Simulation summary

Crystal & Symmetry & Functional & Computed G₀W₀ quasiparticle gap (excitonic effects neglected) [eV] \\
\hline
tetragonal Be$_2$AlPN$_4$ & I$\bar{4}$2m, no. 121 & G0W0@r2SCAN, before the exciton & 5.69 \\
C26H26O2N10S14 & P-1 & G0W0@r2SCAN, before the exciton & 2.65 \\
orthorhombic LaIrO$_3$ & Pnma, no. 62 & G0W0@r2SCAN, before the exciton & 2.01 \\
cubic Ba$_2$InTaO$_6$ & Fm$\bar{3}$m, no. 225 & G0W0@r2SCAN, before the exciton & 6.43 \\